Simulation summary

Compound & Space group & Case & Method & Remark & Result \\
\hline
Hf$_3$Cu$_4$Si$_2$ & P$\bar{6}$2m, no. 189 & (10$\bar{1}$0) surface plane, 5.4 Å thick & HSE06 & - & N(E) within ~0.2 eV of E$_F$ 0.519 states/eV per atom \\
Sr$_2$PdAg & P4/mmm, no. 123 & (110) surface plane, 5.3 Å thick & MVS & doubtful & N(E) within ~0.2 eV of E$_F$ 0.484 states/eV per atom \\
Co$_2$CuAl$_3$ & P4/mmm, no. 123 & (101) surface plane, 8.1 Å thick & HSE06 & doubtful: the cells may be in different spin or electronic states, so their differences needn't come from the stated change & N(E) within ~0.2 eV of E$_F$ 0.245 states/eV per atom \\
TaPt & Pmma, no. 51 & (100) surface plane, 11.5 Å thick & r2SCAN & - & N(E) within ~0.2 eV of E$_F$ 0.904 states/eV per atom \\
La$_3$Au$_2$Si$_4$ & C2/m, no. 12 & (110) surface plane, 7.9 Å thick & r2SCAN & - & N(E) within ~0.2 eV of E$_F$ 0.329 states/eV per atom \\
beta-cobalt metal & - & (110) surface plane, 11.0 Å thick & PBEsol & - & N(E) within ~0.2 eV of E$_F$ 1.186 states/eV per atom; spin polarization near the Fermi level -71.73 %; largest local magnetic moment (spin contribution) 1.819 μB \\
FeRhNi$_2$ & I4/mmm, no. 139 & (100) surface plane, 5.3 Å thick & HSE06 & - & N(E) within ~0.2 eV of E$_F$ 0.288 states/eV per atom; spin polarization near the Fermi level -13.71 %; largest local magnetic moment (spin contribution) 3.498 μB \\
Nb$_2$MoSe$_6$ & C2/m, no. 12 & isolated sheet, layer count 2 & HISS & - & N(E) within ~0.2 eV of E$_F$ 0.165 states/eV per atom \\